{"compound": "V2O2Se", "space_group": "I41md", "system": "at a pressure of 4.5 GPa", "method": "DFT-PBEsol", "density of states N(E) averaged over approximately E_F ± 0.2 eV [states/eV per atom]": 0.831, "spin polarisation in the vicinity of the Fermi level [%]": 1.53, "max. atomic spin moment m_s [μ_B]": 0.216}